Crystal; System; Functional; Remark; Result
SiGe:S (F-43m, [S] = 1.5×10²¹ cm⁻³, 6.25% of the Ge sublattice); periodically doped ordered alloy, neutral impurities, r2SCAN cell parameters from before doping, excluding SOC; r2SCAN; "not checked against measurements; its carriers are neither clearly free nor bound"; conduction band energy at the L point with respect to the CBM in the pristine host 0.421 eV
gas-phase ligand exchange SiH3N(CH3)2 + SiH(CH3)3 → SiH4 + Si(CH3)3(N(CH3)2); -; PW6B95-D3(BJ)//ωB97X-D3(BJ); not checked against measurements; Δ‡H at 298 K (singlet PES, referenced to separated reactants) 108.6 kJ mol⁻¹